Na4HgP2 (space group R-3m), (11-20)-oriented surface, 9.9 Å thick film
functional: MACE-MPA-0 (machine-learned potential)
surface energy: 0.42 J/m2